Simulation summary

formula; case; method; remark; result
gallium zinc oxide (amorphous, 1 Ga per 5 Zn); "Zn atom (neighbours O at 1.96, 1.97, 2.00 and 2.07 Å; nearest metal Zn at 2.67 Å; 2.36 Å from the defect) at interstitial H (charge +1; as a hydroxyl; nearest metals Zn at 2.4 Å, Zn at 2.4 Å, Zn at 2.5 Å, Zn at 2.5 Å and Zn at 2.7 Å)"; LAK ΔSCF on r²SCAN geometries; "not checked against measurements; a learned potential made the glass; without the cell's charged background, about 0.2 eV higher per unit of positive charge"; core-level Zn 2p binding-energy shift (relative to its element's mean in the defect-free film) 0.08 eV
amorphous SiO2/amorphous InGaZnO4 heterostructure; "Zn atom (bonded to 4 O at 1.93 to 2.18 Å; 5.1 Å from the defect's centre; 2.1 Å into the amorphous SiO2 from the interface) at an O vacancy with added H (charge +3; 3.0 Å into the amorphous InGaZnO4 from the interface) in a stack"; PBEsol ΔSCF on HSE06 geometries; "atoms' shifts narrowly missed their lab check; one small model of the interface; includes a wider rearrangement of the stack; an unsure alignment; atoms move off their sites; the passivant doesn't stay bonded at the defect; a final state kept from drawing electrons into an empty level"; "core-level Zn 2p binding-energy shift (relative to the same atom without the defect) 2.44 eV; initial-state part of the Zn 2p shift (relative to the same atom without the defect) 2.15 eV; final-state (screening) part of the Zn 2p shift (relative to the same atom without the defect) 0.29 eV"
hexagonal GaN; Al_{Ga}–Zn_{Ga} pair, charge -1, atom: Zn with 4 N at 2.02 to 2.03 Å, part of the defect; r²SCAN ΔSCF; such values missed their lab check, which had only other elements; "core-level Zn 2p binding-energy shift (relative to Zn on Ga's site at charge -1) 0.04 eV; initial-state part of the Zn 2p shift (relative to Zn on Ga's site at charge -1) 0.03 eV; final-state (screening) part of the Zn 2p shift (relative to Zn on Ga's site at charge -1) 0.01 eV"
amorphous In-Ga-Zn oxide (In:Ga:Zn = 1:1:4); "Zn atom (with a share of the trapped electrons; neighbours O at 2.04, 2.07 and 2.11 Å; nearest metal Zn at 2.67 Å; 1.57 Å from the defect) at an O vacancy with one H 3.4 Å away (charge -1; as H on metal; the missing O was bonded to 1 Ga and 2 Zn; the metals nearest to the vacant site are Zn at 1.6 Å, Zn at 1.7 Å, Zn at 2.1 Å, Zn at 2.2 Å and Zn at 3.3 Å)"; LAK ΔSCF on r²SCAN geometries; "not checked against measurements; a learned potential made the glass; it may ionize in a larger cell; metals trap two of the electrons, and in HSE06 such forms are almost never as stable as charge +1; includes a lasting rearrangement of the glass; without the cell's charged background, about 0.2 eV higher per unit of positive charge"; core-level Zn 2p binding-energy shift (relative to its element's mean in the defect-free film) -0.03 eV
amorphous InGaZnO_x (In/Ga/Zn molar ratio 2/3/1); "Zn atom (with a share of the trapped electrons; neighbours O at 1.95, 1.96 and 2.34 Å; nearest metal In at 2.53 Å; 0.93 Å from the defect) at an O vacancy with one H 2.9 Å away (charge -1; as H on metal; the missing O was bonded to 2 In and 2 Ga; the metals nearest to the vacant site are Zn at 0.9 Å, In at 2.2 Å, In at 2.4 Å, Ga at 2.6 Å and Zn at 3.4 Å)"; r²SCAN ΔSCF; "not checked against measurements; a learned potential made the glass; metals trap two of the electrons, and in HSE06 such forms are almost never as stable as charge +1; without the cell's charged background, about 0.2 eV higher per unit of positive charge"; core-level Zn 2p binding-energy shift (relative to its element's mean in the defect-free film) 0.32 eV
indium zinc oxide (amorphous, 1 In per 5 Zn); "Zn atom (with a share of the trapped electrons; neighbours O at 1.93, 2.00 and 2.05 Å; nearest metal Zn at 2.59 Å; 1.72 Å from the defect) at an O vacancy (charge 0; the missing O was bonded to 1 In and 3 Zn; nearest metals Zn at 1.7 Å, Zn at 1.7 Å, Zn at 1.7 Å, In at 2.5 Å and In at 3.4 Å)"; LAK ΔSCF on r²SCAN geometries; "not checked against measurements; a learned potential made the glass"; core-level Zn 2p binding-energy shift (relative to its element's mean in the defect-free film) -0.03 eV
amorphous In-Ga-Zn oxide (In:Ga:Zn = 1:3:6); "Zn atom (with a share of the trapped electrons; neighbours O at 2.02, 2.03 and 2.05 Å; nearest metal Zn at 2.43 Å; 2.4 Å from the defect) at an O vacancy (charge 0; the missing O was bonded to 1 Ga and 3 Zn; nearest metals Zn at 1.5 Å, Ga at 2.2 Å, Zn at 2.4 Å, Zn at 2.6 Å and Ga at 3.1 Å)"; HSE06 ΔSCF on r²SCAN geometries; "not checked against measurements; a learned potential made the glass; it may ionize in a larger cell"; core-level Zn 2p binding-energy shift (relative to its element's mean in the defect-free film) -0.47 eV
low-density non-crystalline InGaZnO4 (mass density 5.53 g/cm³); "metal with a share of the trapped electrons at an O vacancy holding one H (charge -1; with two electrons trapped on metals)"; r²SCAN ΔSCF; "not checked against measurements; a learned potential made the glass; without the cell's charged background, about 0.2 eV higher per unit of positive charge; some sites may ionize in a larger cell; some sites aren't minima in HSE06; some sites include a lasting rearrangement of the glass; most sites are probably less stable than at charge +1"; "core-level Zn 2p binding-energy shift (relative to its element's mean in the defect-free film, mean over 12 sites where that is Zn) 0.04 eV; core-level Zn 2p binding-energy shift (relative to its element's mean in the defect-free film, lowest of 12 sites where that is Zn) -0.65 eV; core-level Zn 2p binding-energy shift (relative to its element's mean in the defect-free film, highest of 12 sites where that is Zn) 0.66 eV"
indium zinc oxide (amorphous, 1 In per 2 Zn); "Zn atom (neighbours O at 1.95, 1.96 and 2.03 Å; H at 1.60 Å; nearest metal Zn at 2.69 Å; 1.6 Å from the defect) at interstitial H (charge -1; as H on metal; nearest metals Zn at 1.6 Å, In at 1.8 Å, Zn at 2.4 Å, Zn at 2.9 Å and Zn at 3.1 Å)"; r²SCAN ΔSCF; "not checked against measurements; a learned potential made the glass; usually not the lowest form at this charge; without the cell's charged background, about 0.2 eV higher per unit of positive charge"; core-level Zn 2p binding-energy shift (relative to its element's mean in the defect-free film) 0.10 eV
amorphous InGaZnO_x (In/Ga/Zn molar ratio 2/1/3); "Zn atom (neighbours O at 1.96, 1.98, 2.14 and 2.37 Å; H at 1.61 Å; nearest metal Ga at 2.65 Å; 1.61 Å from the defect) at an O vacancy holding one H (charge -1; as H on metal; the missing O was bonded to 2 In, 1 Ga and 1 Zn; nearest metals In at 1.8 Å, In at 2.2 Å, Ga at 2.4 Å, Zn at 2.8 Å and Zn at 3.4 Å)"; r²SCAN ΔSCF; "not checked against measurements; a learned potential made the glass; it may ionize in a larger cell; metals trap two of the electrons, and in HSE06 such forms are almost never as stable as charge +1; includes a lasting rearrangement of the glass; without the cell's charged background, about 0.2 eV higher per unit of positive charge"; core-level Zn 2p binding-energy shift (relative to its element's mean in the defect-free film) 0.11 eV
zinc blende GaP; Zn_{Ga}–V_{P} pair, charge 0, atom: Zn with 3 P at 2.29 Å, part of the defect; HSE06 ΔSCF on r²SCAN geometries; "such values missed their lab check, which had only other elements; one k-point can split like atoms by about 0.3 eV"; core-level Zn 2p binding-energy shift (relative to Zn on Ga's site at charge -1) 0.91 eV
indium zinc oxide (amorphous, 1 In per 3 Zn); "Zn atom (neighbours O at 1.94, 2.02 and 2.06 Å; H at 1.74 Å; nearest metal Zn at 2.75 Å; 1.74 Å from the defect) at an O vacancy holding one H (charge -1; as H on metal; the missing O was bonded to 1 In and 3 Zn; nearest metals Zn at 1.9 Å, Zn at 2.1 Å, Zn at 2.1 Å, In at 2.2 Å and Zn at 3.1 Å)"; LAK ΔSCF on r²SCAN geometries; "not checked against measurements; a learned potential made the glass; it may ionize in a larger cell; metals trap two of the electrons, and in HSE06 such forms are almost never as stable as charge +1; without the cell's charged background, about 0.2 eV higher per unit of positive charge"; core-level Zn 2p binding-energy shift (relative to its element's mean in the defect-free film) 0.08 eV
amorphous Ga-Zn oxide (Ga:Zn = 2:1); "Zn atom (neighbours O at 1.93, 1.97 and 2.05 Å; H at 1.63 Å; nearest metal Ga at 2.71 Å; 1.63 Å from the defect) at interstitial H (charge -1; as H on metal; nearest metals Zn at 1.6 Å, Ga at 1.9 Å, Ga at 2.9 Å, Ga at 2.9 Å and Ga at 3.0 Å)"; LAK ΔSCF on r²SCAN geometries; "not checked against measurements; a learned potential made the glass; usually not the lowest form at this charge; without the cell's charged background, about 0.2 eV higher per unit of positive charge"; core-level Zn 2p binding-energy shift (relative to its element's mean in the defect-free film) -0.32 eV
gallium zinc oxide (amorphous, 1 Ga per 2 Zn); "Zn atom (with a share of the trapped electrons; neighbours O at 1.99, 2.03 and 2.10 Å; nearest metal Zn at 2.64 Å; 2.45 Å from the defect) at interstitial H (charge -1; as a hydroxyl; nearest metals Zn at 2.4 Å, Zn at 2.6 Å, Zn at 2.6 Å, Zn at 2.6 Å and Zn at 2.7 Å)"; HSE06 ΔSCF on r²SCAN geometries; "not checked against measurements; a learned potential made the glass; metals trap two of the electrons, and in HSE06 such forms are almost never as stable as charge +1; includes a lasting rearrangement of the glass; without the cell's charged background, about 0.2 eV higher per unit of positive charge"; core-level Zn 2p binding-energy shift (relative to its element's mean in the defect-free film) -0.02 eV
amorphous In-Ga-Zn oxide (In:Ga:Zn = 1:2:1); "Zn atom (neighbours O at 1.86, 1.96, 1.97 and 2.11 Å; nearest metal Zn at 2.68 Å; 3.55 Å from the defect) at interstitial H (charge +1; as a hydroxyl; nearest metals Ga at 2.3 Å, In at 2.6 Å, Ga at 2.8 Å, Ga at 2.8 Å and Ga at 2.9 Å)"; HSE06 ΔSCF on r²SCAN geometries; "not checked against measurements; a learned potential made the glass; without the cell's charged background, about 0.2 eV higher per unit of positive charge"; core-level Zn 2p binding-energy shift (relative to its element's mean in the defect-free film) 0.57 eV
amorphous HfO2/amorphous InGaZn4O7 heterostructure; "Zn atom (bonded to 3 O at 1.99 to 2.06 Å and 1 N at 2.00 Å; bonded to the added N; 7.0 Å into the amorphous InGaZn4O7 from the interface) at N on O's site with added H (charge 0; 6.8 Å into the amorphous InGaZn4O7 from the interface) in a stack"; PBEsol ΔSCF on HSE06 geometries; "atoms' shifts narrowly missed their lab check; one small model of the interface"; "core-level Zn 2p binding-energy shift (relative to the same atom without the defect) -0.03 eV; initial-state part of the Zn 2p shift (relative to the same atom without the defect) 0.11 eV; final-state (screening) part of the Zn 2p shift (relative to the same atom without the defect) -0.14 eV"
amorphous In-Ga-Zn oxide (In:Ga:Zn = 1:4:1); "Zn atom (with a share of the trapped electrons; neighbours O at 2.00, 2.00, 2.23 and 2.39 Å; nearest metal Ga at 2.33 Å; 2.39 Å from the defect) at interstitial H (charge -1; as a hydroxyl; nearest metals Zn at 2.4 Å, Ga at 2.5 Å, Zn at 2.6 Å, Ga at 2.6 Å and In at 3.1 Å)"; r²SCAN ΔSCF; "not checked against measurements; a learned potential made the glass; metals trap two of the electrons, and in HSE06 such forms are almost never as stable as charge +1; includes a lasting rearrangement of the glass; without the cell's charged background, about 0.2 eV higher per unit of positive charge"; core-level Zn 2p binding-energy shift (relative to its element's mean in the defect-free film) -0.11 eV
amorphous Ga-Zn oxide (Ga:Zn = 5:1); "Zn atom (with a share of the trapped electrons; neighbours O at 1.93, 2.03 and 2.07 Å; nearest metal Ga at 2.48 Å; 1.55 Å from the defect) at an O vacancy holding one H (charge -1; as H on metal; the missing O was bonded to 2 Ga and 2 Zn; nearest metals Zn at 1.6 Å, Ga at 1.8 Å, Ga at 2.1 Å, Zn at 2.2 Å and Ga at 3.2 Å)"; r²SCAN ΔSCF; "not checked against measurements; a learned potential made the glass; metals trap two of the electrons; without the cell's charged background, about 0.2 eV higher per unit of positive charge"; core-level Zn 2p binding-energy shift (relative to its element's mean in the defect-free film) -0.47 eV
amorphous HfO2 on amorphous In3GaZn2O8; "Zn atom (bonded to 3 O at 2.01 to 2.15 Å and 1 In at 2.65 Å; 1.7 Å from the defect's centre; 0.1 Å into the amorphous In3GaZn2O8 from the interface) at an O vacancy (charge 0; 0.4 Å into the amorphous HfO2 from the interface) in a stack"; HSE06 ΔSCF; "atoms' shifts narrowly missed their lab check; one small model of the interface"; core-level Zn 2p binding-energy shift (relative to the mean line inside the amorphous In3GaZn2O8 without the defect) -0.11 eV
amorphous InGaZnO_x (In/Ga/Zn molar ratio 5/1/6); "Zn atom (neighbours O at 1.92, 1.94, 1.96 and 2.10 Å; nearest metal Zn at 3.05 Å; 1.87 Å from the defect) at an O vacancy (charge +2; the missing O was bonded to 1 In, 1 Ga and 2 Zn; nearest metals Zn at 1.9 Å, Zn at 2.2 Å, Ga at 2.4 Å, In at 2.6 Å and Zn at 3.1 Å)"; r²SCAN ΔSCF; "not checked against measurements; a learned potential made the glass; without the cell's charged background, about 0.2 eV higher per unit of positive charge"; core-level Zn 2p binding-energy shift (relative to its element's mean in the defect-free film) 0.35 eV